Computed values

formula	space group	case	method	remark	result
Al2Se5	I4/m	-	PBEsol	-	lowest zone-centre optic mode frequency (negative when imaginary) 98.96 cm-1; relative permittivity εr (electronic contribution, averaged over directions) 10.21; mean long-wavelength refractive index 3.196; double refraction (ne − no) -0.804
Br4InKRb2	P2/m, no. 10	+2% uniaxial strain along [001], other dimensions held	r2SCAN	-	lowest zone-centre optic mode frequency (negative when imaginary) 23.78 cm-1; relative permittivity εr (electronic contribution, averaged over directions) 2.899; mean long-wavelength refractive index 1.703
AuCuSi2Sr	I-4m2, no. 119	-0.8% uniaxial strain along [001]	PET-OMAD-S (machine-learned potential)	-	lowest zone-centre optic mode frequency (negative when imaginary) 66.98 cm-1
Fr3CsPt2H4	Amm2	-1.5% biaxial strain in the (100) plane	PBEsol	-	lowest zone-centre optic mode frequency (negative when imaginary) 14.45 cm-1
ordered Sn0.25Si0.75O2	Immm, no. 71	-	PBEsol	doubtful: two programs disagree under PBEsol	lowest zone-centre optic mode frequency (negative when imaginary) 93.61 cm-1
AgH6MgRh	F-43m, no. 216	-	AM05	-	lowest zone-centre optic mode frequency (negative when imaginary) -306.8 cm-1; relative permittivity εr (electronic contribution, averaged over directions) 6.296; mean long-wavelength refractive index 2.509; double refraction (ne − no) 0.000
AuBaSn	P63/mmc, no. 194	-	PBEsol	-	lowest zone-centre optic mode frequency (negative when imaginary) 40.01 cm-1; e-ph resistivity at room temperature (I ∥ ab) 73.60 μΩ cm; c-axis ρe-ph at room temperature 360.4 μΩ cm; electron-phonon coupling strength λ 0.963; mean free path of electrons at room temperature 1.818 nm
Ba3Sb4Zn2	C2/m, no. 12	-	HISS	-	lowest zone-centre optic mode frequency (negative when imaginary) 49.89 cm-1
AuLiO4Sr2	P4/mmm, no. 123	-	PBEsol	-	lowest zone-centre optic mode frequency (negative when imaginary) 100.5 cm-1; relative permittivity εr (electronic contribution, averaged over directions) 4.426; orientation-averaged phonon thermal conductivity at room temperature 5.327 W m-1 K-1; lattice thermal conductivity κ⊥ (normal to c) at room temperature 5.218 W m-1 K-1; lattice thermal conductivity parallel to c (300 K) 5.546 W m-1 K-1; mean phonon thermal conductivity κph at room temperature, excluding phonon-isotope scattering 5.368 W m-1 K-1
Mo3SSe4Te	Cm, no. 8	-	GFN1-xTB (tight binding)	doubtful: it relaxed to a cell whose proportions differ from the given one's by over 8%	lowest zone-centre optic mode frequency (negative when imaginary) 71.50 cm-1
Al3Hf2Ir3Mg3Ti	Imm2, no. 44	+1.5% biaxial strain in the (001) plane, other dimensions held	r2SCAN	-	lowest zone-centre optic mode frequency (negative when imaginary) 78.41 cm-1; relative permittivity εr (electronic contribution, averaged over directions) 17.71; mean long-wavelength refractive index 4.208
Pd3S3Se2Te	P3m1, no. 156	on the lattice of Pt3TeS3Se2	r2SCAN+D3(BJ)	-	lowest zone-centre optic mode frequency (negative when imaginary) 24.71 cm-1